formula, space group, system, method, remark, result, experiment
CoSi, Fm-3m, -, DFT-PBEsol, -, DOS within ~0.2 eV of E_F 0.716 states/eV per atom; mean Fermi speed 4.443 10⁵ m/s; energy relative to the P213 phase 760.8 meV per atom, -
K₃NbO₈, "I-42m, No. 121", -, revTPSS, -, computed energy band gap 2.80 eV, -
In2GaSeS3, P3m1, +3% uniaxial strain along [11-20], rev-vdW-DF2, -, atomic volume 25.3 Å3/atom, -
SbAlNP, "R3m, No. 160", -, DFT (LDA), -, bulk modulus B 86 GPa, -
rutile TiO₂, "P4₂/mnm, No. 136", -, PBEsol0, -, computed minimum direct band gap 3.967 eV, smallest direct gap = 3.2 eV (rutile)
Zr₄MgAlC₂, "P-6m2, No. 187", -, DFT-PBEsol, -, computed energy band gap 0.00 eV, -
Na₂PdC₂, "P-3m1, No. 164", "biaxial ε_∥ = -1%, (0001) plane", DFT-PBEsol, doubtful, one-third of the trace of the high-frequency dielectric tensor 7.926; n_∞ (orientational average) 2.815, -
Hg₂PF, "R3m, No. 160", -, PET-MAD-S 1.6 (machine-learned potential), without LO-TO splitting, ω_max(Γ) 294 cm-1, -
Ba-122 (BaFe₂As₂), -, -, DFT-PBE, doubtful, DOS within ~0.2 eV of E_F 0.636 states/eV per atom, -
PbTi₂SiO₈, "P3m1, No. 156", at 1 gigapascals, DFT (r2SCAN), -, average electron effective mass 0.81 m_0, -
W₄MoC₅, "Cm, No. 8", -2% uniaxial deformation along [010], DFT-PBEsol, -, DOS within ~0.2 eV of E_F 0.158 states/eV per atom; strain energy E_s 9.306 meV per atom; tension-positive uniaxial stress -13.73 GPa, -
TiMoCu₆, "Pmm2, No. 25", -, DFT (r2SCAN), -, ρ 8.646 g/cm^3; mean nearest-neighbor separation 2.521 angstrom; lattice parameter a 4.221 angstrom; unit cell dimension b 5.580 angstrom; cell parameter along the c axis 4.282 angstrom; average nearest-neighbor distance at the 12-coordinate Mo site 2.618 angstrom, -
In7P5As2, Imm2, Imm2 order with 48% unlike pairs, DFT-PBEsol, -, computed minimum direct band gap 0.250 eV, -
HfC, "Fm-3m, No. 225", at the lattice parameters of TiC, PET-OMat-S (machine-learned potential), -, longitudinal sound speed in the polycrystalline material 7.690 km/s; aggregate shear-wave velocity V_S 4.378 km/s; Θ_D (elastic) 668.0 K, "unstrained HfC (NaCl type, Fm-3m): Debye temperature = 552 K (from elastic constants)"
SnPbSSe, "Pm, No. 6", -, DFT (LDA), -, direction-averaged hole mass m_h (harmonic mean) 0.357 m_0; Voigt–Reuss–Hill shear modulus 21.96 GPa; aggregate Young's modulus Y (VRH) 55.91 GPa; Poisson's ratio (Voigt–Reuss–Hill average) 0.273, -
Pt₃Se₄Te₂, "P3m1, No. 156", "biaxial ε_∥ = -1%, (0001) plane", r2SCAN+rVV10, -, DOS within ~0.2 eV of E_F 0.288 states/eV per atom, -